formula; space group; case; method; remark; result; experiment
Ti-Nb-W-Al compound Ti4NbWAl6; C2/m; -; PET-OMat-S (machine-learned potential); -; volume 16.1 Å³/atom; -
Sc-Ni-Pd-Zn compound Sc6Ni2PdZn3; Cmmm; -; PET-OMat-S (machine-learned potential); -; "shear modulus (Hill average) 40.83 GPa; Young's modulus (Hill average) 105.5 GPa; highest zone-centre vibration of the computed cell 252.0 cm⁻¹; energy of mixing from Sc2NiZn and Sc2PdZn in the P4/mmm structure 5.435 meV/atom; Poisson's ratio (Hill average) 0.292; longitudinal speed of sound in a polycrystal 5.076 km/s"; -
magnesium pyrovanadate; C2/m; -0.5% (100) biaxial strain; DFT (PBEsol); without LO-TO splitting; top optical phonon 916 cm-1; -
GaAlPN; Pmm2; -; AM05; -; density of states within about 0.2 eV of the Fermi level 0.090 states/eV per atom; -
ordered Cs0.5RbK0.5S; P-4m2; ε_[100] = +1.2%, uniaxial; r2SCAN meta-GGA; -; calculated band gap 2.34 eV; -
ScGe2SbSe5; P3m1; -; HSE12s; -; density of states within about 0.2 eV of the Fermi level 0.126 states/eV per atom; -
Sn6SiO8; F-43m; +1.12% shear, axes [110] and [001]; r2SCAN+D3(BJ)-ATM; doubtful: the cells may differ in a second way, such as a distortion that only some of them made, so their differences needn't come from the stated change; long-wavelength refractive index (mean over directions) 2.221; -
barium strontium nickel sulfide BaSr2NiS4; C2/c; -; GAM; not the ground state; largest spin moment on one atom 1.046 μB; -
TaIrGe; F-43m; -; PET-OMat-S (machine-learned potential); -; "longitudinal speed of sound in a polycrystal 4.510 km/s; transverse speed of sound in a polycrystal 2.001 km/s; elastic Debye temperature 255.5 K"; -
Ti-Pd compound TiPd2; I4/mmm; ε_[100] = +1%, uniaxial; DFT-LDA; -; volume 14.4 Å³/atom; -
Nb-Mn compound Nb3Mn; Cmmm; -; HSE06 hybrid DFT; without LO-TO splitting; top optical phonon 258 cm-1; -
RbMoSeO6; P312; +2% uniaxial strain along [11-20]; DFT (PBEsol); -; calculated band gap 0.00 eV; -
ordered MgBeS0.5Se1.5; P3m1; -; TM; -; energy of formation -1.00 eV/atom; -
HgPb3STe3; Pm; -; DFT (PBEsol); -; "hole mass (harmonic mean over directions) 0.233 m_e; highest zone-centre vibration of the computed cell 209.7 cm⁻¹"; -
Cd2SiS4; I-42m; +3% uniaxial strain along [100]; DFT (PBEsol); without LO-TO splitting; top optical phonon 525 cm-1; -
cobalt germanide CoGe4; Ccce; -; HSE06 hybrid DFT; -; energy of formation 0.12 eV/atom; -
HfZrTiN3; P-3m1; -; DFT-LDA; doubtful: it includes the strain energy of another functional's geometry; energy of formation -2.15 eV/atom; -
nitinol; P4/nmm; -; AM05; -; energy of formation -0.31 eV/atom; TiNi (B2, Pm-3m): formation enthalpy -67 kJ/mol
La-Y-Ga compound La2YGa; P4/mmm; -; PET-OMAD-S (machine-learned potential); -; volume 27.1 Å³/atom; -
Ag3Au5; Amm2; -; r2SCAN meta-GGA; -; "density 15.56 g/cm³; mean distance to the nearest neighbour 2.854 Å; lattice constant a 4.830 Å; lattice constant b 5.713 Å; lattice constant c 10.12 Å; mean distance from Au to its 12 nearest neighbours 2.913 Å"; -
cesium rubidium indium fluoride Cs2RbInF4; P2/m; -; HSE12s; without LO-TO splitting; top optical phonon 227 cm-1; -
zirconium platinum germanide ZrPtGe; P21/m; -; PET-OMat-S (machine-learned potential); -; "shear modulus (Hill average) 34.36 GPa; Young's modulus (Hill average) 93.37 GPa; Poisson's ratio (Hill average) 0.358; longitudinal speed of sound in a polycrystal 3.756 km/s; transverse speed of sound in a polycrystal 1.764 km/s; elastic Debye temperature 225.6 K"; -
potassium gallium silicide KGaSi; P-6m2; -; r2SCAN meta-GGA; -; calculated smallest direct gap 0.720 eV; -
Mn-Fe-Ni compound Mn3FeNi2; P4/mmm; -3% (110) biaxial strain; MEAM (force field); -; "energy relative to the unstrained cell 21.33 meV/atom; mean in-plane stress, positive in tension -10.12 GPa"; -